DFT results

With r2SCAN, we obtain for the (100) surface of BaSnO2 [P21/c] (ending in O over Sn and O, from the bulk band edges) a valence band maximum below the vacuum level of 5.32 eV.

Calculations on the (116) surface of CuIn2PSe2 [I-4m2] (ending in Se over CuIn2P, from the bulk band edges) with r2SCAN+rVV10 yield a valence band maximum below the vacuum level of 4.91 eV.

With r2SCAN+rVV10, we obtain for the (101) Ag2AlGaSe4 surface [I-4] (top layer Se, then Al, from the bulk band edges) a valence band maximum below the vacuum level of 5.91 eV.

With r2SCAN, we obtain for the (311) half-Heusler AlLiSi surface (top layer half a plane of Li, then Si, from the bulk band edges) a valence band maximum below the vacuum level of 4.23 eV.

Calculations on the (110) AlB3O7Sr surface [Cmme] (top layer half a plane of BO, then O, from the bulk band edges) with HSE06 yield a valence band maximum below the vacuum level of 8.69 eV.

With HSE06, we obtain for the (10-11) Ba3Lu4O9 surface [R3] (top layer 2 O, then Ba, from the bulk band edges) a valence band maximum below the vacuum level of 6.40 eV.

Calculations on the (010) surface of CuC2N3 [Cmcm] (ending in N over 2 C, from the bulk band edges) with HSE06 yield a valence band maximum below the vacuum level of 6.77 eV.

Calculations on the (100) 6H-perovskite Ba3CaO9Sb2 surface (top layer half a plane of O, then half a plane of O and O, from the bulk band edges) with HSE06 yield a valence band maximum below the vacuum level of 6.99 eV.

With r2SCAN+rVV10, we obtain for the (001) ordered Mg0.5Cd0.5Te surface [I-42d] (top layer Cd (out of MgCd), then 2 Te, from the bulk band edges) a valence band maximum below the vacuum level of 5.70 eV.

Calculations on the (0001) As2CaCu2Sr surface [P-3m1] (top layer half a plane of Sr, then CuAs, from the bulk band edges) with HSE06 (remark: The ionisation energy lies outside the usual range, so it may be wrong) yield a valence band maximum below the vacuum level of 1.67 eV.

With r2SCAN+rVV10, we obtain for the (10-11) Ba2ClN surface [R-3m] (top layer half a plane of Cl, then Ba, from the bulk band edges) a valence band maximum below the vacuum level of 2.58 eV.

With HSE06, we obtain for the (33-1) Al2GaP3 surface [Cc] (top layer Al2GaP3, then Al2GaP3, from the bulk band edges) a valence band maximum below the vacuum level of 6.07 eV.

With r2SCAN, we obtain for the (130) AlBi3O6 surface [Cmc2_1] (top layer O, then Bi, from the bulk band edges) a valence band maximum below the vacuum level of 5.53 eV.

Calculations on the (011) γ-yttrium disilicate surface (top layer YO, then O, from the bulk band edges) with r2SCAN yield a valence band maximum below the vacuum level of 6.29 eV.

Calculations on the (001) ClLuO4W surface [P-1] (top layer O, then W, from the bulk band edges) with HSE06 yield a valence band maximum below the vacuum level of 9.21 eV.

With r2SCAN, we obtain for the (001) Ag5BiO4 surface [P2_1/c] (top layer Ag, then O, from the bulk band edges) a valence band maximum below the vacuum level of 5.12 eV.

Calculations on the (211) surface of Cu5Sc5O13 [P1] (ending in O over 2 O, from the bulk band edges) with HSE06 yield a valence band maximum below the vacuum level of 5.85 eV.

With HSE06, we obtain for the (110) surface of Cu2Al2Se3S [C2] (ending in Se over Al and Se, from the bulk band edges) a valence band maximum below the vacuum level of 6.22 eV.

With r2SCAN, we obtain for the (010) AlO4Ru surface [P2_1/c] (top layer 2 O, then AlRu, from the bulk band edges) a valence band maximum below the vacuum level of 7.32 eV.

Calculations on the (-112) barium oxalate surface [P-1] (top layer 2 O (out of BaO2), then Ba (out of BaO2) and O, from the bulk band edges) with r2SCAN yield a valence band maximum below the vacuum level of 6.88 eV.

With r2SCAN, we obtain for the (11-20) Ca4O6Pd surface [R-3c] (top layer Ca2O2, then Ca, from the bulk band edges) a valence band maximum below the vacuum level of 4.40 eV.

Calculations on the (010) neodymium metaphosphate surface [C222_1] (top layer 2 O, then 2 P, from the bulk band edges) with HSE06 (remark: 4f levels left out) yield a valence band maximum below the vacuum level of 11.36 eV.

With HSE06, we obtain for the (100) Ba6S3Se2Te surface [C2/m] (top layer BaSeS, then Ba, from the bulk band edges) a valence band maximum below the vacuum level of 4.53 eV.

With HSE06, we obtain for the (001) double perovskite strontium yttrium tantalate surface (top layer 2 O, then YTa, from the bulk band edges) a valence band maximum below the vacuum level of 6.59 eV.